Calculated properties

According to HSE06, Cs3Al11O18 (P-3m1) has a theoretical minimum direct band gap of 5.66 eV.

At the HSE06 level, CaYScO4 (Pnma) shows a theoretical minimum direct band gap of 5.16 eV and a theoretical band gap including spin-orbit coupling of 5.16 eV.

At the HSE06 level, Cl6Na3Sc (P6_3/mcm) shows a theoretical minimum direct band gap of 4.91 eV.

According to HSE06, (CH4)(S8) (P4/n) has a theoretical minimum direct band gap of 3.38 eV.